When N diffusion along the coincidence interface of Cu(111) with bcc Ta(110) (domain matching at 14:10 surface unit cells, 10.2° twist, Ta carrying strains of 3.1% and -2.7%) is calculated with RPBE (remark: the same calculation in r2SCAN missed its lab check; an idealized interface; the defect probably lies lower away from the interface), the migration barrier of the interstitial N (along [-101]) is 1.37 eV and the migration barrier of the interstitial N (along [1-21]) is 1.37 eV. We ran HISS + one-dimensional multiphonon theory with HSE06 coupling on a S–vacancy defect pair (SO–VO) in beta-Ga2O3 (C2/m) (O sites with 3 Ga ligands, mean bond length 1.91 Å, and 3 Ga ligands, mean bond length 1.91 Å, net spin moment 1 μB when the charge is +1 and 0 μB when it is 0, metastable geometry at charge 0) (remark: one charge is never the lowest (negative U); one vibration describes it poorly; near or past the s-wave limit, so it only shows fast capture; such values missed their lab check badly, and real capture can be far faster) and found that its direct multiphonon capture cross-section at 300 K (electron capture at charge +1) is 2.6e-12 cm². We ran DD-PBE0 on HSE06 geometries on a B–Li defect pair (B_Si–Li_i) in quartz (O2Si) (P3221) (charge -1, spin 1/2, about C1 symmetry, nucleus: Si with 4 O at 1.66 to 1.75 Å and 1 Li at 2.60 Å, with the most spin) (remark: this charge is never the stable one; the isotropic part lacks core polarization) and found that its isotropic ²⁹Si hyperfine coupling a is -748 MHz and its axial ²⁹Si hyperfine coupling b (A∥ = a + 2b) is -36.5 MHz. We ran rev-vdW-DF2 on cyclo-C(CHCO)CHCHCHCH adsorbed on Rh(100) and found that its shortest bond from adsorbate O to surface Rh is 2.30 Å, its shortest bond from adsorbate C to surface Rh is 1.98 Å, its O-C bond length within the adsorbate is 1.32 Å and its longest C-C bond length within the adsorbate is 1.48 Å. When the gas-phase abstraction Ti(CH3)Cl3 + H → Ti(CH2)Cl3 + H2 is calculated with r²SCAN-D4//ωB97X-D3(BJ) (remark: the same calculation in ωB97M-V missed its lab check on transition metals' reaction enthalpies), the reaction enthalpy at 298 K is -30.8 kJ/mol. We ran HSE on Zr-site Au (AuZr) in monoclinic O2Zr (P21/c) (charge -2, spin 1/2, about C1 symmetry, nucleus: Au with 4 O at 2.06 to 2.22 Å, part of the defect and with the most spin) (remark: transition-metal guests' couplings missed their lab check; the orbital term is left out, and may be large) and found that its principal ¹⁹⁷Au hyperfine value (smallest in size) is -168 MHz, its principal ¹⁹⁷Au hyperfine value (middle in size) is -176 MHz, its principal ¹⁹⁷Au hyperfine value (largest in size) is -249 MHz and its core-polarization part of the isotropic ¹⁹⁷Au hyperfine coupling is -99.7 MHz. We ran HSE06 on r²SCAN geometries on an O atom (bonded to 3 In and 1 Zn; 2.98 Å from the defect) at an O vacancy with one H 3.4 Å away (charge -1; as H on metal; the missing O was bonded to 2 In, 1 Ga and 1 Zn; the metals nearest to the vacant site are In at 1.9 Å, In at 1.9 Å, In at 2.5 Å, Zn at 2.5 Å and Ga at 3.3 Å) in amorphous In-Ga-Zn oxide (In:Ga:Zn = 3:1:1) (remark: such values missed their lab check; a learned potential made the glass; metals trap two of the electrons, and in HSE06 such forms are almost never as stable as charge +1) and found that its quadrupole coupling C_Q of ¹⁷O is 2.38 MHz. When gaseous Rh(CO)(PF3) (name: carbonyl(trifluorophosphine)rhodium) is calculated with G0W0@ωB97X-D3(BJ)//ωB97X-D3(BJ) (remark: not checked against measurements), the binding energy of occupied level 1 (counted from the highest, with levels of like energy grouped) is 8.1 eV, the binding energy of occupied level 2 (counted from the highest, with levels of like energy grouped) is 8.5 eV, the binding energy of occupied level 3 (counted from the highest, with levels of like energy grouped) is 9.1 eV, the binding energy of occupied level 4 (counted from the highest, with levels of like energy grouped) is 9.5 eV, the binding energy of occupied level 5 (counted from the highest, with levels of like energy grouped) is 10.1 eV and the binding energy of occupied level 6 (counted from the highest, with levels of like energy grouped) is 10.3 eV. We ran r²SCAN-D4//ωB97X-D3(BJ) on the reactant complex of the gas-phase protolysis TaHCp2(OH)2 + H2O → TaCp2(OH)3 + H2 (spin singlet) (remark: not checked against measurements) and found that its enthalpy at 298 K relative to the separated reactants is -34.3 kJ/mol. We ran r²SCAN on an O atom (bonded to 1 Ga and 2 Zn; 3.10 Å from the defect) at an O vacancy (charge +2; the missing O was bonded to 1 Ga and 2 Zn; nearest metals Zn at 1.9 Å, Ga at 2.4 Å, Zn at 2.4 Å, Ga at 2.7 Å and Zn at 2.8 Å) in amorphous ternary oxide containing gallium and zinc in a mole ratio of 1 to 1 (remark: not checked against measurements; a learned potential made the glass; without the cell's charged background, about 0.2 eV higher per unit of positive charge; with the core hole its sign may differ) and found that its initial-state O 1s binding-energy shift (relative to its element's mean in the defect-free film) is -0.43 eV and its initial-state O 1s binding-energy shift (relative to the same atom without the defect) is -0.36 eV. We ran r²SCAN on interstitial Mn in zinc-blende GaP (F-43m) (remark: a lower state may be missing) and found that its unpaired electrons (charge +2) is 5, its unpaired electrons (charge +1) is 4, its unpaired electrons (charge 0) is 3, its local moment on the Mn atom (charge +2, in its PAW sphere) is 3.97 μB, its local moment on the Mn atom (charge +1, in its PAW sphere) is 3.42 μB and its local moment on the Mn atom (charge 0, in its PAW sphere) is 2.95 μB. We ran r²SCAN+rVV10//rev-vdW-DF2 on SiH4 on Me-amd-precovered Ir(111) (2.5 Me-amd/nm²) (1.61 nm² cell, Me-amd: N,N'-dimethylacetamidinate) (remark: the same calculation in rev-vdW-DF2 missed its lab check on clean surfaces; a pose with a barely broken bond is lower; an adsorbed state may be short-lived; only a state on top of the layer, and a chemisorbed one may have been missed; it may split as it lands) and found that its adsorption energy (negative if bound) is -0.30 eV.